Sr3Pd4Sb4 [Immm], neutral vacancy on the Sr sublattice (12-fold site), cell size N_atoms = 33
functional: r2SCAN+SOC
density of states within about 0.4 eV of the Fermi level: 0.485 states/eV per atom

RuPtZnAl [F-43m], neutral Al on the Ru site, cell size N_atoms = 32
functional: PBEsol
density of states within about 0.4 eV of the Fermi level: 0.262 states/eV per atom

MgYAg6 [C2/m], neutral Y vacancy, 32-atom cell
functional: EV93
density of states within about 0.4 eV of the Fermi level: 0.400 states/eV per atom

Nb4V2CN5 [P3m1], neutral O interstitial, 48-atom cell
functional: HSE06
density of states within about 0.4 eV of the Fermi level: 0.215 states/eV per atom

W2Ru3Pt [P1]
functional: HSE06
density of states within about 0.4 eV of the Fermi level: 0.681 states/eV per atom

Mg3Zn8Sn [P3m1], neutral Sn on the Mg site (next to 3 Mg, 1 Sn and 12 Zn), cell size N_atoms = 36
functional: HSE06
density of states within about 0.4 eV of the Fermi level: 0.258 states/eV per atom

Ba2FeWO6 double perovskite [Fm-3m], Ag on the Fe site, substituted fraction x = 1/4
functional: r2SCAN+rVV10
density of states within about 0.4 eV of the Fermi level: 0.191 states/eV per atom
spin polarisation near the Fermi level: -83.72 %
net spin moment of the cell: 12.96 μB
largest spin moment on one atom: 3.847 μB

CuAuSn [I4/mmm]
functional: HSE06
density of states within about 0.4 eV of the Fermi level: 0.244 states/eV per atom

Mo10Si5P [C2], neutral Mo vacancy (6-fold site), 32-atom cell
functional: LDA
density of states within about 0.4 eV of the Fermi level: 0.654 states/eV per atom

Mg2FeCu7In2 [Cmm2], two dopants in close proximity
functional: N12
density of states within about 0.4 eV of the Fermi level: 0.530 states/eV per atom
spin polarisation near the Fermi level: -20.92 %
net spin moment of the cell: 4.414 μB
largest spin moment on one atom: 2.244 μB

Ti3MnRh2 [P4/mmm], neutral Ti vacancy (8-fold site), 24-atom cell
functional: r²SCAN
density of states within about 0.4 eV of the Fermi level: 0.441 states/eV per atom

Ag5CuSn2 [Fmm2], Zn on the Ag site (site 2 of 5), substituted fraction x = 1/20
functional: r2SCAN+rVV10
density of states within about 0.4 eV of the Fermi level: 0.248 states/eV per atom

Ti4Ag7Au [I4mm]
functional: AM05
density of states within about 0.4 eV of the Fermi level: 0.526 states/eV per atom

D022 niobium trialuminide, In on the Al site (site 2 of 2), 2.08% In doping
functional: HISS
density of states within about 0.4 eV of the Fermi level: 0.115 states/eV per atom

Pd3Ni3GeSi2 [P31m]
functional: PBEsol
density of states within about 0.4 eV of the Fermi level: 0.283 states/eV per atom

Pt2BiSb [P-6m2], neutral O interstitial, 32-atom cell
functional: PBEsol
density of states within about 0.4 eV of the Fermi level: 0.480 states/eV per atom

Zr2FeSi2 [C2/m], neutral Fe on the Si site (9-fold site), cell size N_atoms = 30
functional: r2SCAN+rVV10
density of states within about 0.4 eV of the Fermi level: 0.646 states/eV per atom
spin polarisation near the Fermi level: -15.33 %
net spin moment of the cell: 10.38 μB
largest spin moment on one atom: 2.310 μB

Zr3CrAl2C2 [P3m1], Mn on the Cr site, substituted fraction x = 1/4
functional: HSE03
density of states within about 0.4 eV of the Fermi level: 0.303 states/eV per atom
spin polarisation near the Fermi level: 6.15 %
net spin moment of the cell: 8.816 μB
largest spin moment on one atom: 3.490 μB

ZrIrPdAl [F-43m], neutral Al vacancy, 32-atom cell
functional: PBEsol
density of states within about 0.4 eV of the Fermi level: 0.541 states/eV per atom

Zr2PtPdCu2In2 [P-4m2]
functional: TM
density of states within about 0.4 eV of the Fermi level: 0.414 states/eV per atom

Hf3Ge2 [P4/mbm], Sb on the Hf site (4-fold site), substituted fraction x = 1/18
functional: SCAN+rVV10
density of states within about 0.4 eV of the Fermi level: 0.550 states/eV per atom

Mg7Y3Ru [P63/mmc]
functional: HSE06
density of states within about 0.4 eV of the Fermi level: 0.518 states/eV per atom

Ti3WSi8 [C222]
functional: SOGGA
density of states within about 0.4 eV of the Fermi level: 0.342 states/eV per atom

ordered W0.75Mo0.25Mn2 [P3m1]
functional: HSE12
density of states within about 0.4 eV of the Fermi level: 0.705 states/eV per atom

Ti2CoIn [P-1], Fe on the Co site, substituted fraction x = 1/6
functional: PBEsol
remark: doubtful: the average over energy may be far from the value at the Fermi level itself, and can even change the other way
density of states within about 0.4 eV of the Fermi level: 0.886 states/eV per atom

TaW4Mo3 [Pmmm], Re on the Mo site (site 1 of 2), substituted fraction x = 1/12
functional: HSE06
density of states within about 0.4 eV of the Fermi level: 0.335 states/eV per atom

Cu3Au-type NbIr3, Si on the Ir site, substituted fraction x = 1/24
functional: r2SCAN+rVV10
density of states within about 0.4 eV of the Fermi level: 0.357 states/eV per atom

Sr2Ni2SbAsN [P1]
functional: HSE06
density of states within about 0.4 eV of the Fermi level: 0.415 states/eV per atom

phi-AgIn2 [I4/mcm], As on the In site, substituted fraction x = 1/16
functional: LDA
density of states within about 0.4 eV of the Fermi level: 0.375 states/eV per atom

CaNi2Ga [P63/mmc], neutral vacancy on the Ni sublattice, cell size N_atoms = 32
functional: optB86b-vdW
density of states within about 0.4 eV of the Fermi level: 0.610 states/eV per atom

MgFeSn2O6 [R3], neutral Sn vacancy (site 1 of 2), 40-atom cell
functional: r²SCAN
density of states within about 0.4 eV of the Fermi level: 0.002 states/eV per atom
net spin moment of the cell: 20 μB
largest spin moment on one atom: 4.038 μB

Hf6MnSn2 [P-62m]
functional: HSE12s
density of states within about 0.4 eV of the Fermi level: 0.689 states/eV per atom